{"compound": "AlGa5As6", "space_group": "No. 8", "system": "-1% (001) biaxial strain", "method": "r2SCAN", "directional harmonic mean hole mass ⟨1/m_h*⟩⁻¹ [m_0]": 0.180, "E_strain [meV/atom]": 2.227, "mean in-plane stress σ_∥ (positive = tensile) [GPa]": -1.507}
{"compound": "ordered Cd0.25Zn0.75S0.625Se0.375", "space_group": "No. 156", "method": "PBEsol", "directional harmonic mean hole mass ⟨1/m_h*⟩⁻¹ [m_0]": 0.374}
{"compound": "double perovskite AgRb2SbCl6", "method": "LDA", "directional harmonic mean hole mass ⟨1/m_h*⟩⁻¹ [m_0]": 0.314}
{"compound": "AgLiF2", "space_group": "No. 31", "method": "PBE", "remark": "doubtful", "directional harmonic mean hole mass ⟨1/m_h*⟩⁻¹ [m_0]": 2.476}
{"compound": "K3Cl2I", "space_group": "No. 187", "system": "external pressure of 2 GPa", "method": "PBEsol", "directional harmonic mean hole mass ⟨1/m_h*⟩⁻¹ [m_0]": 0.861}
{"compound": "h-boron nitride", "system": "+3% biaxial strain parallel to (0001), zero out-of-plane strain", "method": "rev-vdW-DF2", "remark": "doubtful", "directional harmonic mean hole mass ⟨1/m_h*⟩⁻¹ [m_0]": 0.967}
{"compound": "Cd8Se2Te3S3", "space_group": "Pm", "method": "PBE", "directional harmonic mean hole mass ⟨1/m_h*⟩⁻¹ [m_0]": 0.158}
{"compound": "zinc-blende cuprous bromide", "system": "+2% biaxial strain parallel to (111), zero out-of-plane strain", "method": "PBEsol", "directional harmonic mean hole mass ⟨1/m_h*⟩⁻¹ [m_0]": 0.346, "E_strain [meV/atom]": 4.916, "mean in-plane stress σ_∥ (positive = tensile) [GPa]": 2.242, "experiment": "unstrained CuBr (F-43m): hole mass 1.4 m_e (from emission band temperature shift, exciton-electron collision emission)"}